First-principles data

[HSE06+D3] boron nitride (BN) [R3m]: total magnetic moment per atom = 0.00 μB per atom
[r2SCAN+rVV10] Ir₂O₇Ti [Cmmm]: mass per unit volume = 7.26 g/cc, E_compound − E_competing phases = 260 meV/atom, atomisation energy per atom = 5.36 eV atom⁻¹
[r2SCAN+U+rVV10] Ba₄MoO₁₂RuYZn [Pmmn]: cell volume per atom = 13.8 Å³ per atom
[r2SCAN] Ba₃LaO₁₂TiV₃ [R3̄m]: cell volume per atom = 12.3 Å³ per atom
[r2SCAN+rVV10] BH₃HgTe [Pnma]: cell volume per atom = 16.5 Å³ per atom
[r2SCAN] CSrTi [C2/m]: formation energy from the elements = -0.41 eV atom⁻¹
[r2SCAN] NdTa₂Zr₃ [P4/nmm]: cell volume per atom = 23.3 Å³ per atom
[r2SCAN] O₆Rh₃Sc [R3]: calculated lowest direct bandgap = 1.19 eV
[r2SCAN] ordered Mg₀.₇₅Zn₀.₂₅O [I4/mmm]: cell volume per atom = 9.4 Å³ per atom
[PBEsol] Fe₂GeMg₂Sn [P4mm]: largest atomic magnetic moment = 1.52 μB, μ_0M_s = 0.00 T, absolute DOS spin polarization at E_F = 0.00 %, lowest energy among non-FM spin configurations, referenced to FM = -44 meV per magnetic atom
[r2SCAN] GaLaMo [Imma]: mass per unit volume = 8.01 g/cc, E_compound − E_competing phases = 236 meV/atom, atomisation energy per atom = 4.36 eV atom⁻¹, DOS at E_F = 0.68 per eV per atom
[r2SCAN+DMFT at 600 K with a fixed double counting, paramagnetic] CCr₂V [Cmcm]: DMFT gap in the paramagnetic phase = 0.0 eV, m*/m_band (DMFT) = 1.23, DMFT electronic specific heat coefficient per formula unit = 8.2 mJ/(mol K²), largest instantaneous local magnetic moment along one axis from DMFT = 1.86 μB, largest long-time local moment (z component, paramagnetic DMFT) = 0.12 μB
[r2SCAN+U] HfV2O5 [Cmcm]: cell volume per atom = 12.3 Å³ per atom
[r2SCAN+D4] NbSe₆V [P2₁/m]: cell volume per atom = 21.2 Å³ per atom
[r2SCAN+U] MnO₆Y₃ [P1]: cell volume per atom = 13.4 Å³ per atom
[r2SCAN] Cr8Ru16CuAl7 [Fm-3m]: cell volume per atom = 13.1 Å³ per atom
[r2SCAN+rVV10] AlBiF₄Se₂ [P3]: total magnetic moment per atom = 0.00 μB per atom
[r2SCAN+U] MgMn2MoO6 [P-1]: cell volume per atom = 11.5 Å³ per atom
[r2SCAN+rVV10] Mn3InGaAs4 [P3m1]: mass per unit volume = 5.47 g/cc, E_compound − E_competing phases = 175 meV/atom, atomisation energy per atom = 3.38 eV atom⁻¹, DOS at E_F = 0.18 per eV per atom
[r2SCAN] CaMn₃Pt₂ [P6/mmm]: mass per unit volume = 8.82 g/cc, atomisation energy per atom = 4.44 eV atom⁻¹, DOS at E_F = 0.264 per eV per atom
[r2SCAN+U] CaCu₃Ni₂O₁₂W₂ [Pn3̄]: elastic shear modulus = 95 GPa, Young's modulus = 244 GPa
[r2SCAN+DMFT at 600 K with a fixed double counting, paramagnetic] FeNi3Ge4 [Pm], double counting: fixed, bands: r2scan, kelvin: 600: DMFT gap in the paramagnetic phase = 0.0 eV, largest long-time local moment (z component, paramagnetic DMFT) = 0.64 μB, largest instantaneous local magnetic moment along one axis from DMFT = 1.79 μB
[r2SCAN+U] Cu₁₀Fe₂NO₂₅Sc₁₁Zr [Pm]: formation energy from the elements = -2.63 eV atom⁻¹
[r2SCAN+DMFT at 600 K with a fixed double counting] Y6CrTe2 [P-62m], double counting: fixed, bands: r2scan, kelvin: 600: magnetic-ion contribution to the states at the poorer edge of the DMFT gap (0 if there is no gap or a wide band sets it) = 0.00 %
[r2SCAN] Hf₄LaMo₂ [Immm] (remark: the magnetic order is undecided): largest atomic magnetic moment = 0.20 μB, μ_0M_s = 0.07 T, absolute DOS spin polarization at E_F = 17 %, lowest energy among non-FM spin configurations, referenced to FM = -2 meV per magnetic atom
[r2SCAN] BaTiO [I4/mmm]: mass per unit volume = 5.60 g/cc, E_compound − E_competing phases = 211 meV/atom, atomisation energy per atom = 4.93 eV atom⁻¹
[r2SCAN] Lu₂O₆Ru [P2/c]: mass per unit volume = 8.58 g/cc, E_compound − E_competing phases = 21 meV/atom, atomisation energy per atom = 6.13 eV atom⁻¹
[r2SCAN] AlB₄Y [P4/mmm]: mass per unit volume = 4.08 g/cc, E_compound − E_competing phases = 179 meV/atom, atomisation energy per atom = 5.78 eV atom⁻¹, DOS at E_F = 0.14 per eV per atom
[HSE06] AgAl₂CuS₄ [I4̄]: calculated energy band gap = 3.04 eV
[r2SCAN] Na3LiFe4O12 [R-3]: elastic shear modulus = 47 GPa, Young's modulus = 122 GPa
[r2SCAN] CoRu₃ [P3̄m1] (remark: the magnetic order is undecided): largest atomic magnetic moment = 2.00 μB, μ_0M_s = 0.00 T, absolute DOS spin polarization at E_F = 0.00 %, lowest energy among non-FM spin configurations, referenced to FM = 0.0 meV per magnetic atom
[r2SCAN+rVV10] Bi₂GeMg [R3m]: total magnetic moment per atom = 0.00 μB per atom